Simulation summary

1. ordered Mo<sub>0.5</sub>W<sub>0.5</sub>N (P-3m1), superlattice, 1/1 stacking: PBE formation energy -0.3 eV atom⁻¹
2. orthorhombic Cd3STeSe (No. 25), 1 + 1 superlattice: PBEsol formation energy -0.5 eV atom⁻¹